First-principles data

PtO(cod) adsorbed on Pt(111), cod: 1,5-cyclooctadiene by rev-vdW-DF2 → net QTAIM charge on the adsorbate 0.01 e, adsorption-induced work function change at a coverage of one adsorbate per 1.69 nm² -1.32 eV, highest adsorbate normal-mode frequency (harmonic approximation) 3051 cm-1
NO on the fluorinated rutile SnO2(110) surface carrying 4.7 terminal and 4.7 bridging F atoms per nm², undissociated, 0.78 molecules/nm² by r²SCAN+rVV10 (remark: the gap nearly closes, so it's sensitive to the cell and method) → net atoms-in-molecules (Bader) charge on the adsorbate 0.48 e, vacuum level shift upon adsorption -1.71 eV, size of the Hirshfeld-partitioned spin moment on the adsorbed species 0.42 μ_B
CH3C(O)CHC(CH2)O adsorbed on Ir(100) by rev-vdW-DF2 → net QTAIM charge on the adsorbate -0.93 e, adsorption-induced work function change at a coverage of one adsorbate per 1.19 nm² -0.86 eV, highest adsorbate normal-mode frequency (harmonic approximation) 3087 cm-1
SiH3SiH2 adsorbed on Si-terminated tetragonal MoSi2(112) precovered with 7.3 O per nm², 1.24 nm² cell by rev-vdW-DF2 (remark: the surface itself rearranges; the layer rearranges into a lower form than its reference; may include a further rebuilding of the surface) → net QTAIM charge on the adsorbate 0.13 e, work function shift upon adsorption -0.08 eV
CH2CHCHC adsorbed on Si-terminated HfSi(210) (axes b < c < a) by rev-vdW-DF2 → net QTAIM charge on the adsorbate -1.80 e, adsorption-induced work function change at a coverage of one adsorbate per 1.07 nm² -0.04 eV, highest adsorbate normal-mode frequency (harmonic approximation) 3083 cm-1
Rh(C2H4) adsorbed on Al/Rh-terminated RhAl(110) precovered with 5.9 AlCl per nm², 1.01 nm² cell by rev-vdW-DF2 (remark: an adsorbed state may be short-lived) → net QTAIM charge on the adsorbate -1.82 e, work function shift upon adsorption -0.15 eV, highest adsorbate normal-mode frequency (harmonic approximation) 3130 cm-1
SiHI2 on the Co/Si-terminated CoSi(100) surface at an initial Si adatom coverage of 13.7 nm⁻², in-plane cell area 1.17 nm² by rev-vdW-DF2 → net QTAIM charge on the adsorbate -0.18 e, work function shift upon adsorption 0.20 eV, highest adsorbate normal-mode frequency (harmonic approximation) 2134 cm-1
atomic O adsorbed on Al/Ru-terminated RuAl(110) by rev-vdW-DF2 → net QTAIM charge on the adsorbate -1.18 e, adsorption-induced work function change at a coverage of one adsorbate per 1.01 nm² 0.13 eV, highest adsorbate normal-mode frequency (harmonic approximation) 487 cm-1